Computed values

DFT-LDA gives ordered ScSe₀.₅S₀.₅ (R3m) an E_f of -1.97 eV per atom.

DFT (PBEsol) gives In₂AgZnZr₂ (P6̄m2) a mean density of states in a window of roughly ±0.4 eV centred on EF of 0.559 states/eV per atom and a highest phonon frequency at q = 0 for the cell used in the calculation of 218.1 1/cm.

r2SCAN meta-GGA predicts that InCd₂NaSe₄ (I4̄2m) has an atomic volume of 29.6 Å3/atom.

HSE06 hybrid DFT predicts that NiPtIr₂ (Pmmm) (remark: doubtful: the average over energy may be far from the value at the Fermi level itself, and can even change the other way) has a mean density of states in a window of roughly ±0.2 eV centred on EF of 0.581 states/eV per atom.

r2SCAN meta-GGA gives CdHg5S2Se4 (P1) (+1% biaxial strain in the (001) plane) an atomic volume of 28.5 Å3/atom.

DFT-LDA gives Zn₂HgCdTe₄ (P3m1) an electron effective mass of 0.04 m_e.

r2SCAN meta-GGA gives W₅V₃ (Im3̄m) (keeping the Ta₃W₅ lattice) a calculated electronic band gap of 0.00 eV.

HISS+SOC gives Cu7Ge (Fm-3m) (+1.5% shear strain between [110] and [001]) a mean density of states in a window of roughly ±0.2 eV centred on EF of 0.220 states/eV per atom, a strain energy of 0.719 meV per atom and a stress in shear of 1.263 GPa.